Computed values

When ordered Ga₀.₈₇₅Al₀.₁₂₅ (P-6m2) is calculated with r2SCAN, the atomic volume is 17.6 A^3/atom.

When Sr₂ScSbO₆ (I4/m) (-0.8% biaxial strain in the (110) plane) is calculated with HSE06, the calculated lowest direct band-gap energy E_dir is 5.760 eV.

We ran r2SCAN on CsAuBr₆ (R-3) and found that its avg. NN distance r_NN is 2.663 Å, its a-axis length is 10.13 Å, its cell length c is 9.108 Å and its mean radius of the first coordination shell around the bromine site is 2.513 Å.

We ran PBEsol on Cu₃Sn₂Pb (R32) and found that its bulk modulus B is 87 GPa.